{"compound": "2H-NbS2", "space_group": "P63/mmc", "method": "PBEsol+DMFT", "long-time d-shell moment in the paramagnet (maximum over sites) [μ_B]": 0.248, "max. d-shell μ_inst [μ_B]": 1.690, "mass enhancement m*/m": 1.175}
{"compound": "K2NiF4-type MoSr2O4", "system": "+2% strain along [001], no Poisson relaxation", "method": "PBEsol+DMFT", "long-time d-shell moment in the paramagnet (maximum over sites) [μ_B]": 0.795, "max. d-shell μ_inst [μ_B]": 1.835, "mass enhancement m*/m": 1.937}
{"compound": "FePd2Ag", "space_group": "P4/mmm", "method": "PBEsol+DMFT", "long-time d-shell moment in the paramagnet (maximum over sites) [μ_B]": 2.851, "max. d-shell μ_inst [μ_B]": 2.984}
{"compound": "La2Cu2S5", "space_group": "P42/m", "method": "PBEsol+DMFT", "long-time d-shell moment in the paramagnet (maximum over sites) [μ_B]": 0.039, "max. d-shell μ_inst [μ_B]": 0.472, "mass enhancement m*/m": 1.019}